First-principles data

Crystal	Space group	System	Theory	Remark	Result
Ge(100)-(2×1), with one H on each dimer atom	-	etch step (*Ge)2(*GeH)GeCl + Cl(g) → (*Ge)2GeCl2 + *GeH• (Cl• breaking the Ge-Ge dimer bond), 1.28 nm² cell	rev-vdW-DF2//r2SCAN+rVV10	r2SCAN+rVV10 missed its lab check on barriers; a barrierless path may exist; a lower path may exist; its electronic state is in doubt; semilocal DFT tends to lower or remove radicals' barriers; the etchant has already bound at the start; the saddle may be that of another motion; without the halogen atom's spin-orbit coupling	transition-state energy (relative to the separated reactants) -1.73 eV
wurtzite AlN	P63mc	Cr on Al's site, charge -1, spin 2, about C3v symmetry, nucleus: N with 3 Al at 1.86 Å and 1 Cr at 2.03 Å, 2.03 Å from the atom with the most spin	DFT-HSE06	-	principal ¹⁴N hyperfine value (smallest in size) -1.83 MHz; principal ¹⁴N hyperfine value (middle in size) -1.83 MHz; principal ¹⁴N hyperfine value (largest in size) -3.09 MHz; core-polarization part of the isotropic ¹⁴N hyperfine coupling 0.04 MHz
one adsorbed Cu atom on a (111)-oriented Au substrate compressed by 1.5% along both in-plane directions	-	-	transition-state theory on PBEsol with r2SCAN+rVV10's prefactor	not checked against measurements	rate per path of hopping in the easiest direction (25 °C) 2e+10 s⁻¹; rate per path of hopping in the easiest direction (100 °C) 5.3e+10 s⁻¹
hydroxylated m-HfO$_2$(-111) with terminal and bridging OH coverages of 2.3 and 2.3 nm⁻²	-	C atom (bonded to H, C and 2 Co) of intact adsorbed dicobalt hexacarbonyl tert-butylacetylene, at a coverage of 0.76/nm²	r2SCAN+rVV10	-	bond length C-H 1.08 Å; bond length C-C 1.34 Å; shortest bond length C-Co 1.94 Å; longest bond length C-Co 1.95 Å; height above the adsorbate-free surface's top heavy atom 2.2 Å
free-standing (011) slab of polar orthorhombic (Pca21) Hf$_{0.5}$Zr$_{0.5}$O$_2$ with 8 cation layers	-	c-axis polarization, alternating hafnium and zirconium planes, HCl uptake of 1 per 37 Å² per side	r2SCAN+rVV10	not checked against measurements; it may have no barrier to the lower form; sensitive to the arrangement of H; only metastable; the k-mesh can miss a band edge	electron affinity (from the bulk band edge, polarization's positive face) 2.72 eV
cubic O$_3$Y$_2$	Ia-3	F$_{O}$–Zr$_{Y}$ pair, charge -1, spin 1/2, on the Y site with 6 O at a mean 2.28 Å, about C1 symmetry, nucleus: O with 4 Y at 2.22 to 2.30 Å, 4.07 Å from the atom with the most spin	DFT-HSE06	-	net p spin on the atom (in its PAW sphere) 0.015 electrons
gaseous IrFCl	-	name: chlorofluoroiridium	binary-encounter-Bethe (BEB) theory on G0W0 levels//ωB97X-D3(BJ)	not checked against measurements	total electron-impact ionization cross section at 12 eV 0.239 Å²; total electron-impact ionization cross section at 15 eV 1.27 Å²; total electron-impact ionization cross section at 20 eV 3.51 Å²; total electron-impact ionization cross section at 30 eV 6.61 Å²; total electron-impact ionization cross section at 50 eV 9.24 Å²; total electron-impact ionization cross section at 70 eV 9.93 Å²
freestanding (001)-oriented monoclinic Hf$_{0.5}$Zr$_{0.5}$O$_2$ (P21/c) thin film with a thickness of 6 cation layers	-	Hf and Zr in alternate planes, 2×1 cell, bare, doped with 1 Y for Hf and 1 interstitial H per 53 Å² cell, dopants in the second cation layer at the face with the lower vacuum level before doping	r2SCAN+rVV10	not checked against measurements; includes a move of the H to the surface	solution energy (taking up bixbyite Y2O3 and H2O and giving off monoclinic HfO2) -1.010 eV per Y; change on doping in the vacuum-level step (face with the higher vacuum level before doping minus face with the lower vacuum level before doping) 1.39 eV
A-La$_2$O$_3$	-	Hf$_{La}$–V$_{O}$ pair, charge -2, spin 3/2, on the O site with 4 La at a mean 2.39 Å, about C3v symmetry, nucleus: O with 4 La at 2.35 to 2.48 Å, 5.89 Å from the atom with the most spin	r2SCAN on HSE06 geometries	the ground state is unsure; in a test radical the isotropic part was over 25% off the all-electron value	isotropic ¹⁷O hyperfine coupling a -2.14 MHz; axial ¹⁷O hyperfine coupling b (A∥ = a + 2b) -0.21 MHz
low-density amorphous InGaZnO$_4$ (5.24 g/cm³)	-	Ga atom (bonded to 4 O; to 5 O without the defect; 2.60 Å from the defect) at an O vacancy with one H 3.1 Å away (charge -1; as H on metal; the missing O was bonded to 1 In, 2 Ga and 1 Zn; the metals nearest to the vacant site are Zn at 1.6 Å, In at 2.0 Å, Ga at 2.3 Å, In at 3.2 Å and Ga at 3.4 Å)	LAK on r2SCAN geometries	such values missed their lab check; a learned potential made the glass; it may ionize in a larger cell; metals trap two of the electrons, and in HSE06 such forms are almost never as stable as charge +1; the sign means little, as η is near 1	quadrupole coupling C_Q of ⁷¹Ga -20.7 MHz
nitrogen vacancy near the HfO$_2$/GaN(0001) interface	-	depth 4.1 Å in GaN, interface 1 = Ga-polar (0001) GaN meeting HfO$_2$, 4 Ga nearest neighbours	DFT-HSE06	one site in one model; this method missed its lab check	transition level above valence band of amorphous HfO2 (+1/-1) 4.13 eV; transition level below conduction band of amorphous HfO2 (+1/-1) 1.43 eV
wurtzite GaN	P6$_3$mc	Pt$_{i}$, charge +1, spin 1/2, about C1 symmetry, nucleus: Ga with 4 N at 1.89 to 2.05 Å and 1 Pt at 2.48 Å, 2.48 Å from the atom with the most spin	DD-PBE0 on HSE06 geometries	the isotropic part lacks core polarization	isotropic ⁶⁹Ga hyperfine coupling a -89.0 MHz; axial ⁶⁹Ga hyperfine coupling b (A∥ = a + 2b) -2.55 MHz